DFT results

Zn_Hf defect near the interface between amorphous HfO2 and the amorphous In3GaZn2O8 beneath it, within a-HfO2, 0.9 Å beyond interface 2, first shell of 8 O; HSE06 (remark: one site in one model; a metastable level; this method missed its lab check; includes rebonding); vertical level above valence band of amorphous In3GaZn2O8 (charge -1 to -2) 2.66 eV; relaxation energy after the vertical transition (charge -1 to -2) 1.32 eV; vertical level above valence band of amorphous In3GaZn2O8 (charge -2 to -1) 0.36 eV; relaxation energy after the vertical transition (charge -2 to -1) 0.99 eV; mass-weighted displacement ΔQ between the charge states (-1/-2) 5.9 amu^½ Å